Calculated properties

crystal, symmetry, system, functional, remark, result, lab value
rutile tin dioxide(001) slab, -, slab thickness = 6.5 Å, HSEsol, -, VBM depth below vacuum 8.27 eV, SnO2 (P42/mnm): ionisation energy 7.9 eV
Si₂GeO₆, C2, "Sb_Ge center, 1 of 4 replaced", DFT-PBE, -, total spin moment m_s of the cell 1 μ_B; maximum spin magnetic moment on a single atom 0.239 μ_B, -
GaAlSbBi, P3m1, "Pb substituting for Ga, under +0.75% of biaxial strain in the (0001) plane (on the ordered crystal's own axes), 1 in 9", PBE+D3, -, calculated gap between the highest occupied and lowest unoccupied levels 0.000 eV, -
W2Mo2S5Se3, -, "I substituting for Se (site 2 of 3) in a sheet, 16.7% I", DFT-PBEsol, doubtful, E_vac − E_CBM 3.69 eV, -
Au6Cu, R-3m, "(11-20) surface, 7.3 Å film", DFT-r2SCAN, doubtful: it includes the strain energy of another functional's geometry, surface energy per unit area 1.17 J/m2, -
InGa4AlN6, P3m1, -, vdW-DF, -, calculated largest eigenvalue gap in the neighborhood of the Fermi level 1.101 eV; calculated gap between the highest occupied and lowest unoccupied levels 1.101 eV, -
Bi2InSbS2Te4, Pm, -, PBE+D3(BJ), -, bulk elastic modulus 35 GPa, -
Sc₃InN₄(11-20) slab, R-3m, slab thickness = 4.8 Å, DFT-PBEsol, -, WF 3.70 eV, -
PdNi(10-10) slab, R-3m, slab thickness = 6.1 Å, DFT-PBEsol, -, DOS near E_F (about ±0.2 eV) 1.611 states/eV per atom; near-E_F spin polarization -72.51 %; maximum spin magnetic moment on a single atom 0.861 μ_B, -
Nb₂CSn MAX phase, P6₃/mmc, "neutral Va_Nb center, 32-atom cell, μ_i = μ_i(pure element)", DFT-PBEsol, -, defect formation energy 3.12 eV, -
VSn₂S₃Se₃, Cm, -, PBE+D3(BJ), -, heat of formation -0.50 eV per atom, -
CoNiAl₂(001) slab, P2₁, slab thickness = 4.6 Å, vdW-DF2, -, WF 4.03 eV, -
HfVSi, P4/nmm, -, DFT-PBEsol, -, atomic volume 15.6 Å^3/atom, -
Ir2P, Fm-3m, "(111) surface, 6.5 Å film", DFT-PBE, -, surface energy per unit area 1.83 J/m2, -
Sc4Zr3O12, R-3, -, DFT (LDA), doubtful, conduction-band effective mass 1.54 mₑ, -
In2PAs, R3m, "(11-20) surface, 4.2 Å film", DFT (LDA), doubtful: it includes the strain energy of another functional's geometry, surface energy per unit area 0.61 J/m2, -